Sn2Sb2Te4Se [Cm] | HSE06 | mixing energy relative to Sn2Sb2Se5 and Sn2Sb2Te5 in the Cm structure: 15.79 meV/atom